Task: estimate the HSE result for the (11-20) ScMoC2 surface (P63/mmc) (slab thickness = 4.7 Å) (remark: doubtful: it includes the strain energy of another functional's geometry).
Answer: surface energy per unit area 2.69 J/m²